DFT results

Task: estimate the r2SCAN+rVV10 result for BCFe in P6₃mc.
Answer: magnetic moment per atom 0.98 μ_B/atom

Q: What does DFT (PBEsol) give for ordered Ta₀.₈Nb₀.₂C in R3̄m?
A: The E_f is -0.67 eV per atom.

Task: estimate the DFT (PBE) result for Mg3Zn5SSe7 in Pm (-1.5% biaxial strain in the (010) plane).
Answer: electron effective mass m* 0.14 m_0

Task: estimate the DFT (PBEsol) result for ordered Sn₀.₁Si₀.₄Ge₀.₅ in I4̄m2.
Answer: lowest zone-center optical phonon frequency (negative if imaginary) 50.73 1/cm

Task: estimate the DFT (PBE) result for As₂KMg₂Na in P4mm ((100)-plane biaxial strain: +3%).
Answer: harmonic mean of the directional hole effective masses 0.255 m_0, strain energy 8.269 meV atom⁻¹ and average in-plane stress (tensile positive) 1.634 GPa

Task: estimate the B3LYP result for BiSb₃Se₃Te₃ in R3m.
Answer: calculated band gap 0.94 eV

Task: estimate the DFT (PBE) result for CoSbZr in F4̄3m (using the ZrCoBi cell parameters).
Answer: calculated band gap 1.01 eV

Q: What does PBE0@PBE give for AlAsGa₂Sb₂ in Imm2?
A: The calculated band gap is 1.49 eV.

Task: estimate the DFT (PBE) result for HfN₂V in Pmmm ((001)-plane biaxial strain: -1.5%).
Answer: d_max from N to its first coordination shell 2.201 angstrom and lattice strain perpendicular to the (001) planes 0.530 %

Q: What does vdW-DF-C09 give for B₆Sr in Pm3̄m (-0.8% [110] uniaxial strain)?
A: The volume is 10.6 A^3/atom.

Q: What does DFT (PBE) give for AgCuSn in I4/mmm (remark: doubtful: it includes the strain energy of another functional's geometry)?
A: The E_f is 0.06 eV per atom.

Q: What does PBE0@PBE give for CdS₆Zn₅ in P3m1?
A: The calculated band gap is 3.34 eV.

Q: What does PBE+D3(BJ) give for SbB7N8 in Cm (+1.5% uniaxial strain along [010])?
A: The volume is 11.5 A^3/atom.

Q: What does DFT (PBEsol) give for MgTe in P6₃mc?
A: The lowest zone-center optical phonon frequency (negative if imaginary) is 28.57 1/cm and the ε∞ (isotropic average) is 5.585.

Q: What does DFT (r2SCAN) give for Ca₅Cr₅O₁₄ in P3̄m1?
A: The largest single-site spin moment (m_max) is 2.700 μ_B.

Q: What does DFT (r2SCAN) give for Ca₆O₈Ti in Fm3̄m?
A: The calculated direct band gap is 4.012 eV.